[SG4] rhombohedral scandium indium tin selenide (Sc3In3SnSe8) [R-3m, no. 166]: DOS near E_F (about ±0.4 eV) = 0.167 states/eV per atom